compound, system, functional, remark, "E_b(H) at constant q = +4 (vs. free H atom, E_b > 0 means bound) [eV]"
substitutional nitrogen (N_O) with additional hydrogen near the a-Al2O3/a-In3GaZn2O8 heterointerface, 2.4 angstroms inside the In3GaZn2O8 (amorphous) from interface 1, HISS, one site in one model; includes a wider rearrangement of the stack; the passivant doesn't stay bonded at the defect; its depth differs with its charge; not checked against measurements, 3.05